DFT results

At the r2SCAN level, Ta2Nb3 (I4/mmm) (on the lattice of Ta2Mo3) shows a c$_{33}$ of 356.9 GPa, a c$_{44}$ of 45.44 GPa, a ν$_H$ of 0.399, a longitudinal sound velocity v$_l$ (polycrystalline) of 5.048 km/s, a transverse sound velocity v$_t$ of the polycrystalline aggregate of 2.069 km/s and an elastic Debye temperature θ$_D$ of 274.2 K. In the lab, unstrained Nb0.6Ta0.4 (alloy, Im-3m) shows a Debye temperature of 260 K.
At the PBEsol level, KLiTlSb (R3m) shows a c$_{33}$ of 19.75 GPa, a c$_{44}$ of 7.38 GPa, a ν$_H$ of 0.282, a longitudinal sound velocity v$_l$ (polycrystalline) of 2.462 km/s, a transverse sound velocity v$_t$ of the polycrystalline aggregate of 1.357 km/s and an elastic Debye temperature θ$_D$ of 142.7 K.
According to r2SCAN, MgCdS2 (P4/mmm) has a c$_{33}$ of 141.1 GPa, a c$_{44}$ of 45.56 GPa, a ν$_H$ of 0.264, a longitudinal sound velocity v$_l$ (polycrystalline) of 5.715 km/s, a transverse sound velocity v$_t$ of the polycrystalline aggregate of 3.234 km/s and an elastic Debye temperature θ$_D$ of 400.3 K.
According to r2SCAN, CaPt$_2$AlSi (P4/nmm) has a c$_{33}$ of 200.0 GPa, a c$_{44}$ of 56.37 GPa, a ν$_H$ of 0.417, a longitudinal sound velocity v$_l$ (polycrystalline) of 4.183 km/s, a transverse sound velocity v$_t$ of the polycrystalline aggregate of 1.581 km/s and an elastic Debye temperature θ$_D$ of 204.1 K.
At the PBEsol level, AgGaSe$_2$ (AGSe) (P4$_2$/m) shows a c$_{33}$ of 42.56 GPa, a c$_{44}$ of 0.74 GPa, a ν$_H$ of 0.322, a longitudinal sound velocity v$_l$ (polycrystalline) of 1.652 km/s, a transverse sound velocity v$_t$ of the polycrystalline aggregate of 0.846 km/s and an elastic Debye temperature θ$_D$ of 91.24 K. When AgGaSe2 (chalcopyrite, I-42d) is measured, the Debye temperature is 156 K.
At the PBEsol level, LaRu$_2$AsP (I4mm) shows a c$_{33}$ of 94.28 GPa, a c$_{44}$ of 67.18 GPa, a ν$_H$ of 0.254, a longitudinal sound velocity v$_l$ (polycrystalline) of 4.943 km/s, a transverse sound velocity v$_t$ of the polycrystalline aggregate of 2.837 km/s and an elastic Debye temperature θ$_D$ of 360.4 K.
At the PBEsol level, CaAgGa3 (I-4m2) shows a c$_{33}$ of 116.6 GPa, a c$_{44}$ of 29.32 GPa, a ν$_H$ of 0.318, a longitudinal sound velocity v$_l$ (polycrystalline) of 4.114 km/s, a transverse sound velocity v$_t$ of the polycrystalline aggregate of 2.124 km/s and an elastic Debye temperature θ$_D$ of 263.3 K.
According to r2SCAN, Zr$_3$Au$_2$ (I4/mmm) has a c$_{33}$ of 156.5 GPa, a c$_{44}$ of 72.44 GPa, a ν$_H$ of 0.309, a longitudinal sound velocity v$_l$ (polycrystalline) of 4.175 km/s, a transverse sound velocity v$_t$ of the polycrystalline aggregate of 2.193 km/s and an elastic Debye temperature θ$_D$ of 266.3 K.